At the LC-ωPBE-D3(BJ)/SMD//B3LYP-D4 level, the aqueous cleavage of the Ge-Ge bond of Ge(GeH3)(OH)2-GeH3 (a cluster model of germanium) by water (helped by F⁻) (reactants plus 3 explicit H2O, etchant conc. 1 M, direct non-adduct route) (remark: this method missed its lab check; the change with temperature is unreliable; ωB97M-V's barriers for Ge and SiGe are far above those from measured etch rates) shows a log10(k_Eyring/s⁻¹) per bond at 80 °C with 1 mol/L etchant of -8.3.
At the ωB97M-V/C-PCM//B3LYP-D4 level, Si–Si bond oxidation in Si(SiH₃)₂F-SiH₃ (Si cluster model) by aqueous HO₂⁻ (extra explicit H2O: 3, etchant: 1 mol/L, reaction type: multistep oxidation) (remark: this method missed its lab check; the change with temperature is unreliable; rough, as its top isn't a saddle) shows a log10(k_Eyring/s⁻¹) per bond at 80 °C with 1 mol/L etchant of 7.3.
According to LC-ωPBE-D3(BJ)/SMD//B3LYP-D4, the aqueous cleavage of the Si-N bond of SiCl(OH)2-NHSiH3 (a cluster model of nitride with leftover Cl) by H3PO4 (with 3 extra explicit water molecules and 1 M etchant, via an associative route) (remark: this method missed its lab check; the change with temperature is unreliable; ωB97M-V's Si-N barriers are far below those from measured etch rates) has a log10(k_Eyring/s⁻¹) per bond at 80 °C with 1 mol/L etchant of 4.9 and a log10(k_Eyring/s⁻¹) per bond at 160 °C with 1 mol/L etchant of 4.4.
According to PBE0-D3(BJ)/SMD//B3LYP-D4, Si–O bond cleavage in Si(OH)₃-OH by F⁻ in aqueous solution (with 3 extra explicit water molecules and 1 M etchant, via an associative route) (remark: this method missed its lab check; the change with temperature is unreliable) has a log10(k_Eyring/s⁻¹) per bond at 80 °C with 1 mol/L etchant of 0.3.
At the PBE0-D3(BJ)/SMD//B3LYP-D4 level, the aqueous cleavage of the Al-N bond of [Al(OH)3-NH2]⁻ (a cluster model of AlN in an alkali) by HF with H3O⁺ (microsolvated by 3 additional H2O, c(preassociated etchant) = 1 mol/L, entering ligand first adds to the metal center) (remark: this method missed its lab check; the change with temperature is unreliable; the metal has fewer neighbors than in many solids, so may react far more easily than its film; the metal may hold too few waters; ωB97M-V's barriers on metals are below measured ones) shows a log10 of the Eyring rate constant per bond (s⁻¹) at 80 °C and 1 M preassociated etchant of 9.3.
According to ωB97M-V/C-PCM//B3LYP-D4, OH⁻ attack on a Hf(OH)₃-OHf(OH)₃ cluster representing HfO₂ with Hf–O bond rupture in aqueous medium (hydrolysis reaction, 2 additional explicit waters, etchant concentration 1 mol/L) (remark: this method missed its lab check; the change with temperature is unreliable; the metal has fewer neighbors than in many solids, so may react far more easily than its film; the metal may hold too few waters; ωB97M-V's barriers on metals are below measured ones; forms with a further bridge, which can be much lower, were left out) has a log10(k_Eyring/s⁻¹) per bond at 80 °C with 1 mol/L etchant of 1.0.
At the r2SCAN-D4/SMD//B3LYP-D4 level, the HF-promoted aqueous hydrolysis of SiH₃-Br at the Si-Br bond (with 3 extra explicit water molecules and 1 M etchant, via an associative route) (remark: this method missed its lab check; the change with temperature is unreliable; rough, as its top isn't a saddle) shows a log10(k_Eyring/s⁻¹) per bond at 80 °C with 1 mol/L etchant of 6.9.
At the ωB97M-V/C-PCM//B3LYP-D4 level, Si–O bond cleavage in Si(NH₂)₃-OSiH₃ (silicon oxynitride cluster model) via acid hydrolysis with H₃O⁺ in water (with 3 extra explicit water molecules and 1 M etchant, via an associative route) (remark: this method missed its lab check; the change with temperature is unreliable; probably overstates the barrier, as another protonated group would leave first) shows a log10(k_Eyring/s⁻¹) per bond at 80 °C with 1 mol/L etchant of -3.1 and a log10(k_Eyring/s⁻¹) per bond at 160 °C with 1 mol/L etchant of -0.3.
At the PBE0-D3(BJ)/SMD//B3LYP-D4 level, Si-Ge cleavage by aqueous HF/HCl in a SiH₂(GeH₃)-GeH₃ cluster representing SiGe (explicit solvation by 3 extra waters, 1 molar etchant in preassociated form, direct channel, not via an adduct) (remark: this method missed its lab check; the change with temperature is unreliable; ωB97M-V's barriers for Ge and SiGe are far above those from measured etch rates) shows a log10 of the Eyring rate constant per bond (s⁻¹) at 80 °C and 1 M preassociated etchant of -6.3.
At the PBE0-D3(BJ)/SMD//B3LYP-D4 level, the cleavage of the Ga–N bond by HCl in water for the GaCl₂(H₂O)-NH₂ cluster model of GaN (microsolvated by 3 additional H2O, c(preassociated etchant) = 1 mol/L, entering ligand first adds to the metal center) (remark: this method missed its lab check; the change with temperature is unreliable; the metal has fewer neighbors than in many solids, so may react far more easily than its film; the metal may hold too few waters; ωB97M-V's barriers on metals are below measured ones) shows a log10 of the Eyring rate constant per bond (s⁻¹) at 80 °C and 1 M preassociated etchant of 5.3.
According to LC-ωPBE-D3(BJ)/SMD//B3LYP-D4, OH⁻ attack on a Si(OSiH₃)(OH)₂-OSiH₃ cluster representing SiO₂ with Si–O bond rupture in aqueous medium (with 3 extra explicit water molecules and 1 M etchant, via an associative route) (remark: this method missed its lab check; the change with temperature is unreliable) has a log10(k_Eyring/s⁻¹) per bond at 80 °C with 1 mol/L etchant of 3.8.
According to LC-ωPBE-D3(BJ)/SMD//B3LYP-D4, the aqueous cleavage of the Si-N bond of Si(NHSiH3)2F-NHSiH3 (a cluster model of silicon nitride) by H2O2 (keeping its O-O bond) (3 further explicit waters, etchant at 1 mol/L, associative path) (remark: this method missed its lab check; the change with temperature is unreliable; ωB97M-V's Si-N barriers are far below those from measured etch rates) has a log10(k_Eyring/s⁻¹) per bond at 80 °C with 1 mol/L etchant of 0.4.